OH-terminated amorphous HfO$_2$ (6.7 OH nm⁻²), reaction O-H* + HfCp(OMe)3 → O-Hf(OMe)3* + CpH (HfCp(OMe)3 = (cyclopentadienyl)trimethoxohafnium) at a full inhibitor layer of acetic acid (bound by AcOH + OH* → C2H3O2* + H2O; 6.7 per nm²), less one molecule per cell,, 1.19 nm² surface unit cell, gas-phase pressure of 10 Pa
functional: transition-state theory on HSE06-D3(BJ)//r²SCAN+rVV10
remark: not checked against measurements; a surface atom is drawn up, over an unknown barrier; an unconfirmed saddle; one patch of a glass that a learned potential made; with estimated vibrations
log10 of the rate constant of the reaction from the adsorbed state in s⁻¹ (250 °C): -9.2